- BaCaMo2O8 (No. 82): HSE06 alloy formation enthalpy from the I41/a parent compounds BaMoO4 and CaMoO4 31.32 meV/atom